A nitrogen substitutional on oxygen (NO) in Cu3AuGaAl3O8 [R-3m] was studied in the study of a defect (r2SCAN, against HSE06's band edges), where its defect's formation energy in mid-gap, under the growth that favours it equals 3.20 eV.
Within the study of a defect (r2SCAN+rVV10, against HSE06's band edges), interstitial hydrogen (H(i)) in CuHgBe2GaTe5 [P2_1] is found to have a defect's formation energy in mid-gap, under the growth that favours it of 1.29 eV.
Within the study of a defect (r2SCAN, against HSE06's band edges), interstitial chlorine (Cl(i)) in Lu2Ge2O7 [P2_1] is found to have a defect's formation energy in mid-gap, under the growth that favours it of 3.97 eV and a mid-gap cost of interstitial Cl from its element of 2.77 eV.
Within the study of a defect (r2SCAN, against HSE06's band edges), interstitial H in Ca3Al3Ge2TaO14 [P321] is found to have a defect's formation energy in mid-gap, under the growth that favours it of 0.57 eV.
Within the study of a defect (r2SCAN, against HSE06's band edges), interstitial H in BeSiB2As4 [I-4] is found to have a defect's formation energy in mid-gap, under the growth that favours it of 2.42 eV.
A lithium substitutional on beryllium (LiBe) in beryllium oxide (BeO) [R3m] was studied in the study of a defect (r2SCAN, against HSE06's band edges, with one trapped carrier's self-interaction removed), where its defect's formation energy in mid-gap, under the growth that favours it equals -1.22 eV.
Within the study of a defect (r2SCAN, against HSE06's band edges), a cadmium substitutional on lanthanum (CdLa) in alpha-La2WO6 is found to have a defect's formation energy in mid-gap, under the growth that favours it of 0.30 eV.
Within the study of a defect (r2SCAN, against HSE06's band edges), interstitial H in Ca2MgSn3Te6 [P-3m1] is found to have a defect's formation energy in mid-gap, under the growth that favours it of 1.52 eV.
A phosphorus substitutional on sulfur (PS) in wurtz-stannite Li2CdSiS4 was studied in the study of a defect (r2SCAN, against HSE06's band edges), where its defect's formation energy in mid-gap, under the growth that favours it equals 1.45 eV.
An antimony substitutional on sulfur (SbS) in zinc indium gallium sulfide (Zn5In4Ga4S17) [I-4] was studied in the study of a defect (r2SCAN+rVV10, against HSE06's band edges), where its defect's formation energy in mid-gap, under the growth that favours it equals 1.54 eV.
As on Se's site in MgBe3Se4 [P-4m2] was studied in the study of a defect (r2SCAN, against HSE06's band edges), where its defect's formation energy in mid-gap, under the growth that favours it equals 0.74 eV.
Within the study of a defect (r2SCAN+rVV10, against HSE06's band edges, with one trapped carrier's self-interaction removed), interstitial hydrogen (H(i)) in Na3PoF [Pm-3m] is found to have a defect's formation energy in mid-gap, under the growth that favours it of 1.92 eV.